Simulation summary

With v2-sregTM, we obtain for AgSr₂ (1 0 1) (space group I4/mcm) (13.2 Å thick film) a density of states within about 0.2 eV of the Fermi level of 0.857 states/eV per atom.
Calculations on HfNi7As2 (space group I4/mmm) with r2SCAN-L yield a density of states within about 0.2 eV of the Fermi level of 0.516 states/eV per atom.
With r²SCAN, we obtain for Mo₂TaTi (0 0 1) (space group Cmcm) (9.0 Å thick film) a density of states within about 0.2 eV of the Fermi level of 0.959 states/eV per atom.
Calculations on Ti₅CN₄ (1 1 0) (space group I4/mmm) (8.4 Å thick film) with DFT-LDA yield a density of states within about 0.2 eV of the Fermi level of 0.397 states/eV per atom.
Calculations on Zn₂NiRh (space group Fm-3m) with r2SCAN+rVV10 yield a density of states within about 0.2 eV of the Fermi level of 0.351 states/eV per atom and a mean Fermi velocity of 5.507 10⁵ m/s.
Calculations on RhIr₂La₄ (space group C2/m) with GGA-PBEsol yield a density of states within about 0.2 eV of the Fermi level of 0.594 states/eV per atom, a shear modulus (Hill average) of 20.43 GPa, a Young's modulus (Hill average) of 55.44 GPa, a Poisson's ratio (Hill average) of 0.356, a longitudinal speed of sound in a polycrystal of 3.189 km/s and a transverse speed of sound in a polycrystal of 1.506 km/s.
With vdW-DF3-opt1, we obtain for InAg₂Au₃ (11-20) (space group P-6m2) (8.9 Å thick film) a density of states within about 0.2 eV of the Fermi level of 0.335 states/eV per atom.
With MS-PBEl, we obtain for Al₄Cu (space group R-3m) a density of states within about 0.2 eV of the Fermi level of 0.358 states/eV per atom.
With r²SCAN, we obtain for Al₂Zr₃O (0 0 1) (space group P4₁32) (7.3 Å thick film) a density of states within about 0.2 eV of the Fermi level of 0.623 states/eV per atom.
With GGA-PBEsol, we obtain for the (110) surface of Sc5Ni4Zn (space group P4/mmm) (4.5 Å film) a density of states within about 0.2 eV of the Fermi level of 0.895 states/eV per atom.
With optB88-vdW, we obtain for the (010) surface of TaNb3Mo (space group P-1) (10.3 Å film) a density of states within about 0.2 eV of the Fermi level of 1.065 states/eV per atom.
With GGA-PBEsol, we obtain for Co₂MoTi₃ (1 0 1) (space group P4/mmm) (11.4 Å thick film) a density of states within about 0.2 eV of the Fermi level of 1.068 states/eV per atom.
With r²SCAN, we obtain for NiPt₃Ta (1 1 0) (space group C2/c) (8.5 Å thick film) a density of states within about 0.2 eV of the Fermi level of 0.876 states/eV per atom.
With GGA-PBEsol, we obtain for Ni₃Pd₂Co₂ (11-20) (space group R3m) (6.4 Å thick film) a density of states within about 0.2 eV of the Fermi level of 1.402 states/eV per atom, a spin polarisation near the Fermi level of -69.74 % and a largest spin moment on one atom of 2.020 μB.
Calculations on Hf₆C₃N₂O (1 0 0) (space group C2/m) (13.7 Å thick film) with MS-B86bl yield a density of states within about 0.2 eV of the Fermi level of 0.224 states/eV per atom.
Calculations on TiSiNbGe₃ (1 0 0) (space group C2) (4.3 Å thick film) with GGA-PBEsol yield a density of states within about 0.2 eV of the Fermi level of 0.418 states/eV per atom.
With GGA-PBEsol, we obtain for NiTi₃ (0 0 1) (space group Cmcm) (4.1 Å thick film) a density of states within about 0.2 eV of the Fermi level of 1.520 states/eV per atom.
Calculations on FeLaSi₂ (space group Cmcm) with SCAN+rVV10 yield a density of states within about 0.2 eV of the Fermi level of 0.514 states/eV per atom.
With GGA-PBEsol, we obtain for ZnIrY (1 0 0) (space group Cmcm) (6.2 Å thick film) a density of states within about 0.2 eV of the Fermi level of 0.455 states/eV per atom.
Calculations on Al₂GaCu₈ (1 0 0) (space group P-1) (10.6 Å thick film) with GGA-PBEsol yield a density of states within about 0.2 eV of the Fermi level of 0.336 states/eV per atom.
With GGA-PBEsol, we obtain for La₂Ca₄As₃O₂ (1 0 1) (space group I4/mmm) (8.9 Å thick film) a density of states within about 0.2 eV of the Fermi level of 0.551 states/eV per atom.
Calculations on ZnRu₂W (1 1 0) (space group P4/mmm) (8.6 Å thick film) with vdW-DF3-opt1 yield a density of states within about 0.2 eV of the Fermi level of 0.669 states/eV per atom.
With GGA-PBEsol, we obtain for Ti₃ZrC₂S₂ (11-20) (space group P3m1) (8.1 Å thick film) a density of states within about 0.2 eV of the Fermi level of 0.491 states/eV per atom.
Calculations on NiIrSrSb₂ (1 0 0) (space group P4/nmm) (11.4 Å thick film) with HISS yield a density of states within about 0.2 eV of the Fermi level of 0.480 states/eV per atom.
Calculations on Ir₅W₄Ta (1 1 0) (space group P4/mmm) (3.9 Å thick film) with r2SCAN+rVV10 yield a density of states within about 0.2 eV of the Fermi level of 0.882 states/eV per atom.
Calculations on PtMo₂Nb (1 1 0) (space group Ama2) (6.1 Å thick film) with r²SCAN yield a density of states within about 0.2 eV of the Fermi level of 0.915 states/eV per atom.
Calculations on PtCo (space group P-3m1) with GGA-PBEsol yield a density of states within about 0.2 eV of the Fermi level of 0.711 states/eV per atom, a mean Fermi velocity of 4.881 10⁵ m/s, a spin polarisation near the Fermi level of -44.43 %, a shear modulus (Hill average) of 92.71 GPa, a Young's modulus (Hill average) of 248.3 GPa and an elastic constant C11 of 466.0 GPa. When PtCo (phase not stated) is measured, the Young's modulus is 196.13 GPa (tempered after quenching, partly ordered).
With GGA-PBEsol, we obtain for Ni₃Pd (11-20) (space group R-3m) (6.4 Å thick film) a density of states within about 0.2 eV of the Fermi level of 1.711 states/eV per atom, a spin polarisation near the Fermi level of -75.90 % and a largest spin moment on one atom of 0.834 μB.
With HSE, we obtain for Ir₂NdGe₂ (space group P4/nmm) a density of states within about 0.2 eV of the Fermi level of 0.803 states/eV per atom, a spin polarisation near the Fermi level of 46.27 % and a largest spin moment on one atom of 3.343 μB.
With HSEsol, we obtain for a (110) slab of Zn₂Pt₃V (thickness ≈ 8 Å, indexed as {110} in the underlying tetragonal cell, Pd substituted for the outermost Pt) a density of states within about 0.2 eV of the Fermi level of 0.343 states/eV per atom.
Calculations on Sn₂Ir₂Ba (1 0 0) (space group I4/mmm) (6.7 Å thick film) with BEEF-vdW yield a density of states within about 0.2 eV of the Fermi level of 0.577 states/eV per atom.
Calculations on a (111) slab of tantalum dihydride (ca. 10 Å thick) with vdW-DF3-opt2 (remark: doubtful: the average over energy may be far from the value at the Fermi level itself, and can even change the other way) yield a density of states within about 0.2 eV of the Fermi level of 0.453 states/eV per atom.